DFT results

Q: What does r2SCAN-L give for monoclinic Ca2Cu7Al3 [P2/m, no. 10]?
A: The density of states N(E) averaged over approximately E_F ± 0.4 eV is 0.433 states/eV per atom.

Task: estimate the DFT (LDA) result for TaOBr2I [C2/m] (remark: doubtful: it includes the strain energy of another functional's geometry).
Answer: formation enthalpy -1.8 eV atom⁻¹

Task: estimate the DFT-r2SCAN result for a Mn dopant on a Mg site (site 3 of 3) in monoclinic Mg5Ag6Al [C2/m, no. 12] (1 in 10).
Answer: density of states N(E) averaged over approximately E_F ± 0.4 eV 0.278 states/eV per atom, spin polarisation in the vicinity of the Fermi level -9.33 %, net magnetic moment of the simulation cell (spin only) 4.551 Bohr magnetons and highest spin moment of any atom 4.433 Bohr magnetons

Q: What does r2SCAN+rVV10 give for a neutral interstitial F atom in trigonal Sn2PtSe6 [P-31m, no. 162] (27-atom cell, from the pure elements)?
A: The ΔE_f is -0.9 eV.